Calculated properties

HSEsol gives substitutional Cd on the Al site (site 2 of 2) in D022 NbAl3 (substitution level 1/27) a density of states N(E) averaged over approximately EF ± 0.4 eV of 0.176 states/eV per atom. r2SCAN+rVV10+SOC predicts that orthorhombic intermetallic Ta5Al3 (space group Fmmm) has a density of states N(E) averaged over approximately EF ± 0.4 eV of 0.480 states/eV per atom. LDA gives Pb substituting for Al in Ga4AlAsSb4 (space group R3m) (1 in 4) a density of states N(E) averaged over approximately EF ± 0.4 eV of 0.108 states/eV per atom. HSEsol gives orthorhombic hafnium nickel oxide (Hf3NiO) (space group Cmcm) a density of states N(E) averaged over approximately EF ± 0.4 eV of 0.464 states/eV per atom. r2SCAN+SOC gives a neutral Rh antisite on the Ru site (next to 5 Rh and 7 Ru) in hexagonal intermetallic Ru4Rh3 (space group P63/m) (28 atoms/cell) a density of states N(E) averaged over approximately EF ± 0.4 eV of 1.049 states/eV per atom. r2SCAN+D3(BJ) gives a neutral Hf vacancy (site 3 of 3) in triclinic hafnium tantalum niobium carbide (Hf3Ta3NbC7) (space group P1) (28 atoms/cell) a density of states N(E) averaged over approximately EF ± 0.4 eV of 0.213 states/eV per atom. r2SCAN+D3(BJ)-ATM predicts that MgV4O8 (space group Pm) has a density of states N(E) averaged over approximately EF ± 0.4 eV of 0.415 states/eV per atom, a degree of spin polarisation around EF of 100 % and a max. atomic spin moment ms of 1.392 μB. HISS gives a neutral Au vacancy in monoclinic intermetallic PdAu2Al6 (space group C2/m) (45 atoms/cell) a density of states N(E) averaged over approximately EF ± 0.4 eV of 0.270 states/eV per atom. PBEsol gives a neutral Ga-on-Al antisite in CaGa3Al (space group I4mm) (25-atom cell) a density of states N(E) averaged over approximately EF ± 0.4 eV of 0.243 states/eV per atom. PBEsol predicts that monoclinic intermetallic La3Au3AlGa5 (space group Cm) has a density of states N(E) averaged over approximately EF ± 0.4 eV of 0.479 states/eV per atom and a mixing energy relative to LaAuGa2 and LaAuAl2 in the R-3m structure of 0.746 meV/atom. r2SCAN gives monoclinic hafnium palladium nitride (Hf7PdN8) (space group Cm) (two dopants in close proximity) a density of states N(E) averaged over approximately EF ± 0.4 eV of 0.221 states/eV per atom. r2SCAN gives Al substituting for Si in Ag2CuSiS4 (space group I-4) (1 in 4) a density of states N(E) averaged over approximately EF ± 0.4 eV of 0.592 states/eV per atom. PBEsol gives substitutional Ti on the Zr site in tetragonal intermetallic HfZrAg (space group I4mm) (substitution level 1/9) a density of states N(E) averaged over approximately EF ± 0.4 eV of 0.630 states/eV per atom. WC gives cubic Sr2SiGeS6 (space group Fm-3m) a density of states N(E) averaged over approximately EF ± 0.4 eV of 0.469 states/eV per atom. BEEF-vdW predicts that substitutional Sn on the Al site in tetragonal intermetallic W5MoAl2 (space group P-4m2) (substitution level 1/8) has a density of states N(E) averaged over approximately EF ± 0.4 eV of 0.440 states/eV per atom. WC predicts that substitutional Cu on the Mo site (12-fold site) in tetragonal molybdenum boride (Mo3B2) (space group P4/mbm) (substitution level 1/18) has a density of states N(E) averaged over approximately EF ± 0.4 eV of 0.492 states/eV per atom. PBEsol gives substitutional Sb on the Cu site (site 1 of 2) in orthorhombic strontium copper oxide (SrCu3O4) (space group Cmmm) (substitution level 1/12) a density of states N(E) averaged over approximately EF ± 0.4 eV of 0.330 states/eV per atom, a degree of spin polarisation around EF of -1.56 %, a total spin magnetic moment of the cell of 2.658 μB and a max. atomic spin moment ms of 0.333 μB. HSE06 gives a neutral Nb vacancy (next to 3 Cu, 1 Ru and 4 W) in rhombohedral intermetallic Nb4W2RuCu (space group R-3m) (32 atoms/cell) a density of states N(E) averaged over approximately EF ± 0.4 eV of 0.463 states/eV per atom. HSE06 gives a neutral Ca vacancy in cubic calcium iridium germanide (Ca3Ir4Ge4) (space group I-43m) (33 atoms/cell) a density of states N(E) averaged over approximately EF ± 0.4 eV of 0.373 states/eV per atom. r2SCAN+SOC gives substitutional Sb on the Cu site in L12 AuCu3 (substitution level 1/24) a density of states N(E) averaged over approximately EF ± 0.4 eV of 0.281 states/eV per atom. rVV10 gives V substituting for W (site 2 of 3) in W3ReS2Se6 (space group Pm) (1 in 6) a density of states N(E) averaged over approximately EF ± 0.4 eV of 0.308 states/eV per atom. LDA predicts that a neutral In vacancy (site 1 of 8) in monoclinic In8N3Sb5 (space group Cm) (48 atoms/cell) has a density of states N(E) averaged over approximately EF ± 0.4 eV of 0.288 states/eV per atom. r2SCAN predicts that Al substituting for Zn in LaPdCuZn (space group R3m) (1 in 8) has a density of states N(E) averaged over approximately EF ± 0.4 eV of 0.585 states/eV per atom. r2SCAN gives substitutional Al on the Zn site in orthorhombic intermetallic Pd8AuZn2 (space group Immm) (substitution level 1/6) a density of states N(E) averaged over approximately EF ± 0.4 eV of 0.828 states/eV per atom.